Calculated properties

Crystal, Symmetry, System, Theory, Remark, Result
"zinc and titanium co-doped GaN, hexagonal BN-like polymorph with planarity enforced, 8.33% and 8.33% of cation sites respectively", -, "clamped to the wurtzite phase's (0001) plane at -2% biaxial strain, one quasi-random Ga40Zn4Ti4N48 cell", r2SCAN+rVV10, -, effective coordination number of N 3.1; mean bond length of N 1.828 Å
the reaction AlF3* → AlF2* + F* on Al-terminated Al3Ta(110) precovered with 8.6 C per nm², -, 1.4 nm² cell, harmonic transition-state theory on RPBE//rev-vdW-DF2, "the surface itself rearranges; the layer rearranges into a lower form than its reference; the layer has a lower arrangement that the search missed; counts from the reactant's rearranged layer; the top may be too high, as its layer is in a higher form than the reactant's; may include a further rebuilding of the surface", log10 of the forward rate constant in s⁻¹ (200 °C) 6.9; log10 of the forward rate constant in s⁻¹ (300 °C) 8.1; log10 of the forward rate constant in s⁻¹ (400 °C) 8.9
3C-SiC, F-43m, "Fe on C's site, charge +3, 3 unpaired electrons, Fe relaxed off the site, like an interstitial beside a vacancy, no free-carrier scattering, 1e20 defects/cm³, 300 K, relaxation-time approximation", r2SCAN + T-matrix and Boltzmann transport, this method missed its lab check on dopants that give free carriers; the defect's scattering is probably a little low; leaves out scattering by the defect's spin or reorientation; may not be converged in the phonon mesh, phonon frequency (below which 50% of the heat is carried) 1.9 THz; phonon mean free path (below which 50% of the heat is carried) 4200 nm
a Ga dangling bond (backed by three N) near the interface of Si3N4 on the polar faces of Al0.25Ga0.75N, -, "0.6 Å into the Al0.25Ga0.75N from interface 1, the metal face, (0001), of Al0.25Ga0.75N against Si3N4, total charge 0, reaction: Ga-H → bare Ga + H on a nearby anion", RPBE, one path at one site in one model; the products have a lower arrangement; not checked against measurements, reaction energy (final less initial state) 1.46 eV
gaseous La(OH)(OiPr)2, -, name: hydroxodiisopropoxolanthanum, binary-encounter-Bethe (BEB) theory on Hartree-Fock orbitals with an ωB97M-V threshold, not checked against measurements, total electron-impact ionization cross section at 10 eV 0.365 Å²; total electron-impact ionization cross section at 12 eV 1.26 Å²; total electron-impact ionization cross section at 15 eV 3.57 Å²; total electron-impact ionization cross section at 20 eV 9.11 Å²; total electron-impact ionization cross section at 30 eV 17.3 Å²; total electron-impact ionization cross section at 50 eV 24.8 Å²
interstitial O near the interface of SiO2 on Si3N4, -, "0.5 Å into the amorphous SiO2 from interface 2, bonded to 2 Si at charge +2, bonded to 2 Si at charge -2", HISS, one site in one model; includes a wider rearrangement of the stack; the defect moves or rebonds away from this site; not converged with the cell's size; the same calculation in HSE06 missed its lab check, transition level above valence band of amorphous Si3N4 (+2/+1) 0.43 eV
amorphous phase of In-Ga-Zn-O with 2:1:2 cation stoichiometry, -, "O atom (neighbours Zn at 1.97 Å (which has 4 O), Zn at 2.09 Å (5 O), In at 2.10 Å (5 O), In at 2.18 Å (6 O)), defect-free, quenched sample 7", HSE06 ΔSCF on r2SCAN geometries, not checked against measurements; a learned potential made the glass, core-level O 1s binding-energy shift (relative to its element's mean in the defect-free film) -0.47 eV
B_i migration along the (101) twin boundary of MnP-structure NiSi, -, -, PBEsol, not checked against measurements; a path might leave an antisite behind, "migration barrier (along [010]) 1.58 eV; migration barrier (along [-101]) 1.57 eV; migration barrier in the easiest direction minus the bulk's 0.57 eV; migration barrier in the easiest direction minus the bulk's, plus the segregation energy -1.56 eV"
RuF5* + H* → RuF4* + HF* on Ru(0001) (11.8 H/nm² precoverage), -, 1.02 nm² cell, optB88-vdW//rev-vdW-DF2, "the same calculation in rev-vdW-DF2 missed its lab check on clean surfaces' barriers; only an estimate, as no saddle converged", activation barrier from the separately adsorbed reactants 1.56 eV
the aqueous oxidation of the Si-P bond of Si(OH)3-PH2 (a cluster model of phosphorus-doped silicon) by peracetic acid, -, "3 further explicit waters, etchant at 1 mol/L, multistep oxidation", LC-ωPBE-D3(BJ)/SMD//B3LYP-D4, this method missed its lab check, "Gibbs energy of the reactant complex relative to the separated reactants (25 °C) 21.4 kJ/mol; Gibbs energy of the first transition state relative to the separated reactants (P-O forms, O-O breaks and H transfer, 25 °C) 105.9 kJ/mol; Gibbs energy of the first intermediate relative to the separated reactants (with the bond whole after the oxidant has split, 25 °C) -322.7 kJ/mol; Gibbs energy of the second transition state relative to the separated reactants (Si-O forms, 25 °C) -294.1 kJ/mol; Gibbs energy of the second intermediate relative to the separated reactants (adduct after the oxidant has split, 25 °C) -311.7 kJ/mol; Gibbs energy of the product complex relative to the separated reactants (25 °C) -416.9 kJ/mol"
otherwise H-terminated Ge(001)-(2×1), -, "reaction SiHCl3(g) → SiCl3* + H* (dissociative adsorption; SiCl3 goes to the Sn atom and H to the Ge atom) at the two atoms of one dimer (bare Ge and bare Sn), 2.56 nm² cell", HSE06-D3(BJ)//r2SCAN+rVV10 with a ωB97M-V cluster correction, not checked against measurements, adsorption energy before reaction (negative if bound) -0.60 eV; reaction energy (from the separated reactants to the product) -1.72 eV
SiMe4 adsorbed on α-cristobalite SiO2(101) with 4.9 F per nm², -, "coverage 0.61 per nm², intact", r2SCAN+rVV10, -, net Bader charge on the adsorbate 0.02 e; vacuum level shift on adsorption -0.09 eV
a-In2O3, -, "In atom (bonded to 5 O; to 6 O without the defect; 2.83 Å from the defect) at interstitial H (charge +1; as a hydroxyl; nearest metals In at 2.5 Å, In at 2.6 Å, In at 2.7 Å, In at 2.8 Å and In at 3.0 Å)", LAK on r2SCAN geometries, "such values missed their lab check, which had only other elements; a learned potential made the glass", quadrupole coupling C_Q of ¹¹⁵In -359 MHz
S3 Se1 Zn4, "P-43m, cubic", "Cd(Zn), an ordered alloy", r2SCAN with HSE06 band edges, a further charge may be stable, only stable charge 0.00 e
O2* → 2 O* over MeCp-covered Rh(111) at a MeCp density of 1.9 nm⁻², -, 1.57 nm² cell, harmonic transition-state theory on RPBE//rev-vdW-DF2, any barrier to entering the layer is left out, "log10 of the reaction probability per collision from the gas (300 °C, if the layer doesn't block it) 0.0"
interstitial O near the interfaces of SiO2 on 4H-SiC(0001) and (000-1), -, "2.0 Å into the amorphous SiO2 from interface 2, the C face, (000-1), of 4H-SiC against SiO2, bonded to 1 O + 1 Si at charge 0, bonded to 2 Si at charge -2, Fermi level at the VBM of 4H-SiC, against O2 molecules", r2SCAN, one site in one model; its rebonding leaves an atom further out short of a bond; its depth differs with its charge; not checked against measurements, formation energy (charge -1) 1.80 eV
amorphous Y2Si2O7, -, "one H2 molecule, at one cell's bottleneck, in a ring of 3 Y and 3 O atoms, centred 1.86 Å from the nearest atom of the undisturbed glass, closest contact H to O 1.86 Å", r2SCAN on r2SCAN+rVV10 geometries, not checked against measurements; a learned potential made the glass; bonds of the glass change; a lower path may be missing, "barrier to permeation (highest point of the easiest path through the glass, relative to the free gas) 1.52 eV; barrier to diffusion (highest point of the easiest path through the glass, relative to the lowest site) 1.49 eV"
a-ZrF4, -, "ligand transfer F* + SiHCl(CH3)2 → Cl* + SiHF(CH3)2, which hands Cl to a top Zr atom (originally bonded to 6 F), 1.39 nm² cell", transition-state theory on rev-vdW-DF2//r2SCAN+rVV10, r2SCAN+rVV10 missed its lab check on barriers; one site of one small amorphous model, "log10 of the rate of crossing the barrier in s⁻¹ (from the gas at 1 Torr, per free site, 150 °C) -2.6; log10 of the rate of crossing the barrier in s⁻¹ (from the gas at 1 Torr, per free site, 250 °C) -2.0; log10 of the rate of crossing the barrier in s⁻¹ (from the gas at 1 Torr, per free site, 350 °C) -1.6; log10 of the rate constant of crossing the barrier in s⁻¹ (from the adsorbed state, 150 °C) 3.7; log10 of the rate constant of crossing the barrier in s⁻¹ (from the adsorbed state, 250 °C) 5.3; log10 of the rate constant of crossing the barrier in s⁻¹ (from the adsorbed state, 350 °C) 6.4"
tetragonal (P42/nmc) phase of ZrO2 with cation-site Al on 3.12% of cation sites and anion-site H on 1.56% of anion sites, -, "stress-free, one quasi-random Zr31AlO63H cell", r2SCAN, the same calculation in r2SCAN+rVV10 missed its lab check, energy relative to the polar Pca21 phase 18.2 meV per formula unit
pristine W(110), -, "O atom (in C5H7O2; bonded to C, and to 3 W of the surface) of the adsorbed product of the step Cu(acac)2 → Cu(acac)* + acac*, coverage 0.88 per nm²", RPBE ΔSCF on r2SCAN+rVV10 geometries, "its lab check passed, but had no case like this; the product may have lower forms", "core-level O 1s binding energy (from the Fermi level, calibrated to one measured line) 532.17 eV"
amorphous InGaO_x (In/Ga = 1/1), -, "O atom (bonded to 2 In and 1 Ga at 1.90 to 2.05 Å), defect-free, quenched sample 7", r2SCAN, such values missed their lab check; a learned potential made the glass, quadrupole coupling C_Q of ¹⁷O 2.03 MHz; field-gradient asymmetry η 0.28
silicon-rich hydrogenated amorphous silicon nitride (SiN:H) with 13% H (modelled as Si52N56H16), -, "reaction Si-N + HCl → Si-Cl + H-N of one molecule with one Si-N bond, at one 1.73 Å bond picked as typical, with the attacked Si bonded to 1 H, 2 N and 1 Si, and the leaving N to 3 Si at angles of 108° and 127° to the bond", r2SCAN+rVV10, the glass is a bond-switching model; the attacked bond doesn't fully break, zero-point correction to the reaction energy (from the free gas and the empty glass) 0.16 eV
amorphous Ga-Zn oxide (Ga:Zn = 1:1), -, "O atom (bonded to 2 Ga and 2 Zn at 1.89 to 2.13 Å), defect-free, quenched sample 6", HSE06 on r2SCAN geometries, such values missed their lab check; a learned potential made the glass, quadrupole coupling C_Q of ¹⁷O 2.70 MHz
one adsorbed palladium atom at a step with a triangular microfacet (B type) on the (111) surface of iridium, -, -, transition-state theory on RPBE with r2SCAN+rVV10's prefactor, the same calculation in r2SCAN+rVV10 missed its lab check on barriers, rate per path of hopping on the terrace (25 °C) 1.6e+09 s⁻¹; rate per path of hopping on the terrace (100 °C) 6.6e+09 s⁻¹; rate per path of hopping on the terrace (250 °C) 3.3e+10 s⁻¹; rate per path of hopping on the terrace (400 °C) 8.2e+10 s⁻¹